We ran transition-state theory on rev-vdW-DF2//r2SCAN+rVV10 on the reaction HfCl4 → HfCl3* + Cl* at a full inhibitor layer of butanal (bound by butanal → C4H7O* + ½ H2; 5.6 per nm²), less one molecule per cell, on clean (100) surface of TiN (A = 1.78 nm², P = 10 Pa) (remark: not checked against measurements; from a constrained structure, not a true saddle; other bonds change too; the product can fall back, so it assumes a further step that takes 1 s; with estimated vibrations) and found that its log10 of the net rate per site in s⁻¹ at 150 °C, for this reaction in the absence of competing ones is 0.2, its log10 of the net rate per site in s⁻¹ at 250 °C, for this reaction in the absence of competing ones is -0.7 and its log10 of the net rate per site in s⁻¹ at 350 °C, for this reaction in the absence of competing ones is -2.6.